{"formula": "CsCrP2S7", "sg": "C2", "xc": "r2SCAN meta-GGA", "mean Bader basin volume (Cs) [Å³]": 39.2, "mean Bader basin volume (Cr) [Å³]": 9.9, "mean Bader basin volume (P) [Å³]": 10.3, "mean Bader basin volume (S) [Å³]": 30.4}
{"formula": "YSc₅In₆", "sg": "Immm", "xc": "r2SCAN meta-GGA", "mean Bader basin volume (Y) [Å³]": 17.7, "mean Bader basin volume (Sc) [Å³]": 14.1, "mean Bader basin volume (In) [Å³]": 31.3}
{"formula": "Cs₃TlMn₂I₈", "sg": "P-3m1", "xc": "r2SCAN+U+rVV10", "mean Bader basin volume (Cs) [Å³]": 44.9, "mean Bader basin volume (Tl) [Å³]": 30.7, "mean Bader basin volume (Mn) [Å³]": 16.3, "mean Bader basin volume (I) [Å³]": 58.3}
{"formula": "C₁₀H₆I₂", "sg": "Cc", "xc": "r2SCAN+rVV10", "mean Bader basin volume (C) [Å³]": 11.1, "mean Bader basin volume (H) [Å³]": 6.7, "mean Bader basin volume (I) [Å³]": 44.7}
{"formula": "Tl2SeO4", "sg": "P212121", "xc": "r2SCAN meta-GGA", "mean Bader basin volume (Tl) [Å³]": 29.5, "mean Bader basin volume (Se) [Å³]": 8.3, "mean Bader basin volume (O) [Å³]": 16.4}
{"formula": "SrLaRh2O6", "sg": "Imm2", "xc": "r2SCAN meta-GGA", "mean Bader basin volume (Sr) [Å³]": 15.2, "mean Bader basin volume (La) [Å³]": 17.5, "mean Bader basin volume (Rh) [Å³]": 11.1, "mean Bader basin volume (O) [Å³]": 11.3}
{"formula": "SrAg₂O₂", "sg": "I4₁/amd", "xc": "r2SCAN meta-GGA", "mean Bader basin volume (Ag) [Å³]": 19.2, "mean Bader basin volume (Sr) [Å³]": 17.1, "mean Bader basin volume (O) [Å³]": 14.0}
{"formula": "Y₆ZnIn", "sg": "I4/mmm", "xc": "r2SCAN meta-GGA", "mean Bader basin volume (Y) [Å³]": 25.9, "mean Bader basin volume (Zn) [Å³]": 31.1, "mean Bader basin volume (In) [Å³]": 38.8}
{"formula": "C3H8N4O2", "sg": "P21/c", "xc": "r2SCAN+rVV10", "mean Bader basin volume (C) [Å³]": 7.3, "mean Bader basin volume (H) [Å³]": 4.9, "mean Bader basin volume (O) [Å³]": 16.2, "mean Bader basin volume (N) [Å³]": 12.0}
{"formula": "La2Y2Ru", "sg": "C2/m", "xc": "r2SCAN meta-GGA", "mean Bader basin volume (La) [Å³]": 32.3, "mean Bader basin volume (Y) [Å³]": 30.2, "mean Bader basin volume (Ru) [Å³]": 35.9}
{"formula": "V₂Cu₃Ga₈", "sg": "I-43d", "xc": "r2SCAN meta-GGA", "mean Bader basin volume (V) [Å³]": 10.9, "mean Bader basin volume (Cu) [Å³]": 13.5, "mean Bader basin volume (Ga) [Å³]": 17.2}
{"formula": "RbEr(SeO₃)Cl₂", "sg": "P2₁/c", "xc": "r2SCAN meta-GGA", "mean Bader basin volume (Rb) [Å³]": 29.0, "mean Bader basin volume (Er) [Å³]": 12.9, "mean Bader basin volume (Se) [Å³]": 18.3, "mean Bader basin volume (Cl) [Å³]": 36.5, "mean Bader basin volume (O) [Å³]": 15.2}